Simulation summary

crystal; symmetry; functional; calculated minimum direct energy gap [eV]
Al4PAs3; R3m; GGA-PBEsol; 1.999